Simulation summary

* Si(100)-(2×1), with one H on each dimer atom, reaction Si-H* + MoCp2H2 → Si-MoH2(C5H5)* + CpH (MoCp2H2 = bis(cyclopentadienyl)dihydridomolybdenum), 1.18 nm² cell, gas at 10 Pa: transition-state theory on HSE06-D3(BJ)//r2SCAN+rVV10 (remark: r2SCAN+rVV10 missed its lab check on sticking probabilities; a higher saddle may lie on the way; a lower path may exist; an upper limit; with estimated vibrations) log10 of the net rate per site in s⁻¹ at 150 °C, for this reaction in the absence of competing ones -10.7, log10 of the net rate per site in s⁻¹ at 250 °C, for this reaction in the absence of competing ones -8.7, log10 of the net rate per site in s⁻¹ at 350 °C, for this reaction in the absence of competing ones -7.3, log10 of the net rate per site in s⁻¹ at 450 °C, for this reaction in the absence of competing ones -6.3
* OH-terminated α-quartz SiO₂(0001) (geminal silanols, 9.7 OH/nm²), etch step (*O)SiCl3 + HF(g) → *OH + SiCl3F(g) (HF breaking the last Si-O back bond; once the site has reacted with 1 HCl), 1.44 nm² cell: HSE06-D3(BJ)//r2SCAN+rVV10 calculated energy gap Eg of the thin slab with its surface states prior to the reaction 7.47 eV, energy of the highest occupied state of the initial slab, referenced to vacuum -8.95 eV, lowest unoccupied orbital energy of the initial slab on the absolute vacuum scale -1.47 eV, calculated Eg of the thin slab at the TS, surface states included 7.00 eV, calculated band gap Eg of the thin slab after reaction (surface states included, any gas-phase product removed) 7.42 eV, highest occupied orbital energy ε_HOMO of the slab relative to E_vac (post-step, any volatile product removed) -9.07 eV
* amorphous oxide with a metal composition of In:Ga:Zn = 3:2:1, O atom (bonded to 2 In and 1 Zn at 2.06 to 2.09 Å), defect-free, quenched sample 1: HSE06 on r2SCAN geometries (remark: such values missed their lab check; a learned potential made the glass) C_Q (e²qQ/h) of ¹⁷O 3.40 MHz
* amorphous InGaZnO4, one H2 molecule, at one cell's bottleneck, in a ring of 2 Ga, 1 In, 2 Zn and 5 O atoms, centred 1.55 Å from the nearest atom of the undisturbed glass, closest contact H to O 1.86 Å: transition-state theory on r2SCAN+rVV10 (remark: not checked against measurements; a learned potential made the glass; bonds of the glass change; for the intact gas, which may also react with the glass; uncertain by an order of magnitude or more; a real film may be far more permeable) log10(P in mol/m/s/Pa) for the given cell, dilute-gas regime, 25 °C -45.0, log10(P in mol/m/s/Pa) for the given cell, dilute-gas regime, 200 °C -33.4, log10(P in mol/m/s/Pa) for the given cell, dilute-gas regime, 400 °C -27.6
* clean Ru(0001) surface, Si atom (in ClSi; bonded to Cl, and to 3 Ru of the surface) of reacted SiH3Cl (split into ClSi (on Ru) and 3 × H (on Ru)), coverage 0.99 per nm²: r2SCAN on r2SCAN+rVV10 geometries (remark: other products may be lower) ground-state Bader charge of Si 1.44 e, atoms-in-molecules (AIM) charge on Si with the core vacancy present and its charge counted 0.51 e, Bader electrons gained by the adsorbate upon core-hole creation (overestimates the charge transfer) 1.71
* alpha-Al₂O₃ [R-3c], substitutional C impurity at the Al site (C_{Al}), neutral, 1 unpaired electron, C relaxed off the site, averaged over directions: HSE06 (partly with r2SCAN force constants) + T-matrix and Boltzmann transport (remark: the same calculation in r2SCAN missed its lab check; leaves out scattering by the defect's spin or reorientation) defect density required to reduce the lattice thermal conductivity by 10% at 300 K 5.3e+19 cm⁻³
* SiO2 on Si(001) under 1.5% biaxial tension, O atom (bonded to 2 Si at 1.63 to 1.68 Å with an angle of 121°; 3.3 Å from the defect's centre; 0.5 Å into the Si from the interface) at a Si dangling bond (backed by three Si, a model of the Pb1 centre) (charge 0; spin moment 1 μB; 1.1 Å into the Si from the interface) in a stack: HSE06 (remark: one small model of the interface) net charge on O from ground-state IAO population analysis -0.89 e
* amorphous In-Ga-Zn oxide (In:Ga:Zn = 3:1:2), O atom (bonded to 3 In and 1 Zn; 2.66 Å from the defect) at an O vacancy (charge +2; the missing O was bonded to 3 In and 1 Ga; nearest metals Ga at 2.2 Å, In at 2.3 Å, In at 2.4 Å, In at 2.5 Å and Zn at 3.2 Å): r2SCAN (remark: not checked against measurements; a learned potential made the glass; without the cell's charged background, about 0.2 eV higher per unit of positive charge; with the core hole its sign may differ) initial-state O 1s core-level binding energy shift relative to the O average in the defect-free film 0.49 eV, initial-state O 1s core-level shift (CLS) from the same atom's binding energy in the pristine structure 0.52 eV
* monoclinic ZrO₂ [P2₁/c], vacancy–N complex (V_{O}–N_{O}), charge 0, spin 1/2, on the O site with 4 Zr at a mean 2.21 Å and the O site with 3 Zr at a mean 2.09 Å, about C1 symmetry, nucleus: Zr with 5 O at 2.06 to 2.29 Å and 1 N at 2.09 Å, 3.48 Å from the atom with the most spin: r2SCAN on HSE06 geometries (remark: hardly checked against measurements for such a metal; much of the isotropic part may be the PAW potential's error; the isotropic part is numerically unsure by about 3 MHz; the orbital term is left out, and may be large; the isotropic part lacks core polarization; in a test radical the isotropic part was over 25% off the all-electron value) a_iso(⁹¹Zr) -16.6 MHz
* net ALD reaction TiI₄(g) + 2 Si₂H₆(g) → TiSi₂(s) + 6 H₂(g) + 2 SiI₂(g): ωB97M(2) with measured sublimation enthalpies and rev-vdW-DF2's formation energy of the solid (remark: the same calculation in ωB97M-V missed its lab check) heat of reaction at 298 K (ΔH) 2.00 eV
* zinc-blende Ge₀.₅Si₀.₅, substitutional Nb impurity at the Si site (Nb_{Si}), with the pure elements as reservoirs: rev-vdW-DF2 with HSE06 band edges (remark: not checked against measurements) defect formation enthalpy with the Fermi energy at midgap 2.96 eV, preferred defect charge q with the electron chemical potential at mid-gap 0.00 e
* an isolated pair of neutral Rb and La atoms, lowest electronic state found, relative to the separate atoms: scalar-relativistic r2SCAN (remark: not checked against measurements) interaction energy at a separation of 0.35 Å 8101.3 eV, interaction energy at a separation of 0.4 Å 5534.6 eV, interaction energy at a separation of 0.45 Å 3943.8 eV, interaction energy at a separation of 0.5 Å 2915.7 eV, interaction energy at a separation of 0.6 Å 1691.1 eV, interaction energy at a separation of 0.7 Å 995.3 eV
* the aqueous oxidation of the Si-Si bond of SiH2(SiH3)-SiH3 (a cluster model of silicon) by H2O2 with H3O⁺, 3 further explicit waters, etchant at 1 mol/L, its parts already together, one-step oxidation: r2SCAN-D4/SMD//B3LYP-D4 (remark: this method missed its lab check; the change with temperature is unreliable) log10 of the pseudo-first-order Eyring rate constant per bond in s⁻¹ at 80 °C and 1 mol/L preassociated etchant -0.4
* amorphous oxide with a metal composition of In:Ga:Zn = 5:1:3, In atom (neighbours O at 2.07, 2.10, 2.12, 2.15 and 2.29 Å; nearest metal In at 3.21 Å; 3.31 Å from the defect) at an O vacancy holding one H (charge 0; as H on metal; the missing O was bonded to 2 In, 1 Ga and 1 Zn; nearest metals In at 2.0 Å, In at 2.0 Å, In at 2.6 Å, In at 3.3 Å and Ga at 3.5 Å): LAK on r2SCAN geometries (remark: not checked against measurements; a learned potential made the glass; the structure isn't a minimum in HSE06; it may ionize in a larger cell; the isotropic part lacks core polarization; this form is never the stable one in HSE06) A_iso(¹¹⁵In) 132 MHz, smallest-magnitude principal value of the ¹¹⁵In hyperfine tensor 130 MHz, intermediate-magnitude principal value of the ¹¹⁵In hyperfine tensor 131 MHz, A_max(¹¹⁵In) (hyperfine principal value of largest magnitude) 134 MHz
* Rh_5 cluster on bare TaN(100) with a distorted cubic structure of the substrate, lowest flat-lying form: PBEsol (remark: a soft, vacancy-free slab, unlike the real crystal) minimum intra-cluster Rh-Rh bond length 2.59 Å, shortest distance to a surface N atom 2.03 Å, net atomic charge summed over the cluster, Bader method -1.72 e, μ_spin(cluster), Hirshfeld 0.0 Bohr magnetons, cluster–substrate binding energy excluding the relaxation of the detached cluster (positive = bound) 15.13 eV
* β-Si₃N₄(0001) slab terminated by 6.0 OH and 6.0 NH per square nanometer of surface, Hf atom (in Cl3Hf; bonded to 3 Cl, and to O of the surface) of the adsorbed product of the step O-H* + HfCl4 → O-HfCl3* + HCl, coverage 0.67 per nm²: r2SCAN ΔSCF on r2SCAN+rVV10 geometries (remark: not checked against measurements; the surface is metastable, as it has a lower form; the product may have lower forms; less sure for a transition metal in a compound) Hf 4f7/2 XPS shift due to initial-state effects, relative to Hf with 4 bonded Cl neighbors in HfCl₄ vapor -0.02 eV
* hydrogen–oxygen-vacancy complex in the vicinity of the Si(001)–Al₂O₃ interface, 0.2 Å into the amorphous Al2O3 from interface 1, the upper (001) face of Si against Al2O3: HSE06 (remark: one site in one model; this method missed its lab check) Fermi contact coupling of 29Si at the atom carrying the most spin, charge state 0 -372.0 MHz
* Al [Fm-3m], La solute atom at an Al lattice site, coherent TB on (111),, relative to its site in the bulk: RPBE on rescaled r2SCAN geometries (VASP) (remark: not checked against measurements; the reference site may not be converged) E_site at d = 0.0 Å from the fault center (hexagonal layer) -0.159 eV, relative energy of the site with local cubic stacking at a distance of 2.3 Å from the middle of the fault -0.156 eV
* an intermediate of the gas-phase ligand exchange TiBr4 + Al(C2H5)3 → Ti(C2H5)Br3 + Al(C2H5)2Br, singlet, with both the old and the new bonds: ωB97X-D3(BJ) Al–Br distance (bond formed in the reaction) 2.35 Å, Al-Br Mayer bond order (bond formed by the reaction) 0.72
* TiO₂ in its rutile form, (101) film strained 25% of the way to the lattice of SnO2, space group P21/c, the ideal rutile cell's axes, single domain at 0 K and fixed strain: LDA (remark: the same calculation in r2SCAN+rVV10 missed its lab check; its symmetry isn't settled; undoped rutile TiO2 comes out much too soft) orientationally averaged static dielectric constant 540, static εr perpendicular to the film surface 456, εa(0) 410, static dielectric tensor component εbb 354, static permittivity parallel to the c axis 850
* the aqueous cleavage of the Si-O bond of Si(CH3)3-OCH2CH3 by water, 3 further explicit waters, in pure water, direct path with no adduct: DLPNO-CCSD(T)/CBS//B3LYP-D4 plus ωB97M-V/SMD solvation (remark: this method missed its lab check) Gibbs free energy barrier at 25 °C (largest rise from the reactants or any preceding minimum) 160.0 kJ/mol, lg(k/s⁻¹) per bond from Eyring theory in pure H2O at 25 °C -15.2
* a single Co adatom on Co(0001) with Sn in a quarter of its top layer: RPBE (remark: the added element's arrangement is assumed) minimum adatom–Co distance in the ground-state adsorption geometry 2.30 Å, had at the global-minimum site (zero at the clean surface's outermost atom) 0.85 Å, Bader charge at the preferred adsorption site 0.00 e, adatom spin moment magnitude (Hirshfeld) at the preferred adsorption site 1.95 Bohr magnetons
* breaking of the Si-N bond by NH₂O⁻(aq) in SiN_x modeled as the cluster SiF₃-NHSiH₃, 3 further explicit waters, etchant at 1 mol/L, associative path: PBE0-D3(BJ)/SMD//B3LYP-D4 (remark: this method missed its lab check; in ωB97M-V/SMD it lies below a neighboring minimum, so is no barrier from that side) Gibbs free energy of the fourth transition state (H transfer) relative to the separated reactants at 25 °C -28.4 kJ/mol, free energy ΔG at 25 °C of transition state 5 (transfer of hydrogen) relative to the free reactants -47.0 kJ/mol
* Si dangling bond (back-bonded to two Ge and one O) near the HfO₂/SiO₂/Si₀.₇₅Ge₀.₂₅(001) interface with Si₀.₇₅Ge₀.₂₅ strained to Si, 0.4 Å into the Si0.75Ge0.25 from interface 4, the lower (001) face of Si0.75Ge0.25 against SiO2, total charge 0, reaction: Si• + HCl → Si-Cl + H: HISS (remark: one path at one site in one model; the released atom ends up bonded, not free; not checked against measurements) forward energy barrier 1.00 eV